When C_N (site 1 of 2) in Zr4N3 in P-1 (1 in every 12 substituted) is calculated with HSE, the N(E) within ~0.4 eV of EF is 0.297 states/eV per atom.
When K2TiFeO6 in P4mm is calculated with r²SCAN (remark: doubtful), the N(E) within ~0.4 eV of EF is 0.131 states/eV per atom and the degree of spin polarisation around EF is 23.01 %.
When neutral v_Ta (15-fold site) in Ta4Al3 in P6/mmm (28-atom supercell) is calculated with r²SCAN+SOC, the N(E) within ~0.4 eV of EF is 0.633 states/eV per atom.
When Zr_Ta (site 2 of 2) in Ti3Ta2NbRu6 in P4mm (1 in every 4 substituted) is calculated with SCAN, the N(E) within ~0.4 eV of EF is 0.944 states/eV per atom.
When Cd_Mn in VCr2Mn in I4/mmm (1 in every 8 substituted) is calculated with r²SCAN+rVV10, the N(E) within ~0.4 eV of EF is 0.695 states/eV per atom.
When Ge_Si (next to 4 Pt, 3 Si and 3 Ti) in TiPtSi2 in Pmn21 (1 in every 16 substituted) is calculated with r²SCAN, the N(E) within ~0.4 eV of EF is 0.438 states/eV per atom.
We ran vdW-DF-cx on As_Au in CrMn2AuN in P2 (1 in every 6 substituted) and found that its N(E) within ~0.4 eV of EF is 0.873 states/eV per atom, its degree of spin polarisation around EF is -0.10 %, its net spin magnetization integrated over the cell is 1.922 Bohr magnetons and its maximum spin magnetic moment on a single atom is 2.957 Bohr magnetons.
When neutral v_Zr (site 3 of 4) in ScZr9In2 in P4/mmm (24-atom supercell) is calculated with DFT-LDA, the N(E) within ~0.4 eV of EF is 1.160 states/eV per atom.
When Pd_Ni in Na2NiH4 in I4/mmm (1 in every 9 substituted) is calculated with r²SCAN+rVV10, the N(E) within ~0.4 eV of EF is 0.150 states/eV per atom.
When neutral Cu_Mg (next to 12 Cu, 1 In and 3 Mg) in Mg3Cu8In in Cm (36-atom supercell) is calculated with GGA-PBEsol, the N(E) within ~0.4 eV of EF is 0.385 states/eV per atom.
We ran r²SCAN+rVV10+SOC on N substituting for S (site 5 of 10) in Ta2NbMo2S10 in P1 (1 in 20) and found that its N(E) within ~0.4 eV of EF is 0.311 states/eV per atom.
When Ti_Ta (next to 7 Al, 5 Cu, 1 Ta and 3 W) in Ta3WCu4Al4 in Cm (1 in every 9 substituted) is calculated with r²SCAN, the N(E) within ~0.4 eV of EF is 0.430 states/eV per atom.
When Co2AlSiGe2 in P-4m2 is calculated with DFT-LDA, the N(E) within ~0.4 eV of EF is 0.594 states/eV per atom.
When neutral Cu_As in CaCuAs in I41md (30-atom supercell) is calculated with HSE, the N(E) within ~0.4 eV of EF is 0.257 states/eV per atom.
We ran AM05 on Cd_Al in CaCu2AlS4 in I-42m (1 in every 4 substituted) and found that its N(E) within ~0.4 eV of EF is 0.362 states/eV per atom.
When Zr_Ca (12-fold site) in Ca3Cu in P4/mmm (1 in every 24 substituted) is calculated with HSEsol, the N(E) within ~0.4 eV of EF is 0.814 states/eV per atom.
When MgYCu4 in F-43m is calculated with GGA-PBEsol, the N(E) within ~0.4 eV of EF is 0.459 states/eV per atom.
We ran GGA-PBEsol on Zr substituting for Ta in TaNbW4 in P-3m1 (1 in 6) and found that its N(E) within ~0.4 eV of EF is 0.516 states/eV per atom.
We ran mBEEF on Nb2V2W3 in Cm and found that its N(E) within ~0.4 eV of EF is 0.888 states/eV per atom.
We ran GGA-PBEsol on Ca3Ir4Ge4 in I-43m and found that its N(E) within ~0.4 eV of EF is 0.423 states/eV per atom.
We ran r²SCAN on neutral P_In (site 2 of 4) in In4AlPSb4 in R3m (30-atom supercell) (remark: doubtful: the average over energy may be far from the value at the Fermi level itself, and can even change the other way) and found that its N(E) within ~0.4 eV of EF is 0.089 states/eV per atom.
We ran HSE on neutral v_Pt (next to 4 Al and 8 Pt) in MgPt6Al in P4/mmm (32-atom supercell) and found that its N(E) within ~0.4 eV of EF is 0.551 states/eV per atom.
We ran r²SCAN on neutral v_Cu (site 4 of 5) in Au3Cu5Sn8 in P3m1 (48-atom supercell) and found that its N(E) within ~0.4 eV of EF is 0.336 states/eV per atom.
When neutral v_Fe in LaFeCoB2 in I-4m2 (25-atom supercell) is calculated with GGA-PBEsol, the N(E) within ~0.4 eV of EF is 0.620 states/eV per atom.